B3LYP-D4/C-PCM with no outer waters gives [Ag(C2H8N2)(OH)] in water (distorted T-shaped, singlet, ligand bound by 2 amine N; ligand, in any protonation state: ethylenediamine) a shortest Ag–amine N bond distance of 2.197 angstrom, a longest bond length from Ag to the ligand's amine N of 2.678 angstrom and a silver–hydroxide bond length of 2.113 angstrom.